Computed values

Q: What does vdW-DF give for LaAg2Au2In (Imm2) (remark: doubtful: it includes the strain energy of another functional's geometry)?
A: The energy of mixing ΔE_mix (reference states: LaAg4In and LaAu4In, both in space group F-43m) is -28.11 meV per atom.

Q: What does r²SCAN+D3(BJ) give for LaAgAu3In (R3m) (remark: doubtful: it includes the strain energy of another functional's geometry)?
A: The energy of mixing ΔE_mix (reference states: LaAg4In and LaAu4In, both in space group F-43m) is -25.11 meV per atom.